Computed values

## CdPb4SeS2Te2 [C2/m, #12]
r2SCAN+rVV10 results
remark: doubtful: it includes the strain energy of another functional's geometry
excess enthalpy over a mechanical mixture of R-3m Pb4CdSe3Te2 and R-3m Pb4CdS3Te2: 1.031 meV per atom

## Pb8Cd2SeS5Te4 [Cm]
r2SCAN+rVV10 results
remark: doubtful: it includes the strain energy of another functional's geometry
excess enthalpy over a mechanical mixture of R-3m Pb4CdSe3Te2 and R-3m Pb4CdS3Te2: 3.005 meV per atom